Within DFT-PBE, Rb₂TaF₇ [#115] is found to have a formation energy of -3.20 eV/atom. Within r²SCAN+U, Pb₂MnTeO₆ [#12] is found to have a formation energy of -1.50 eV/atom.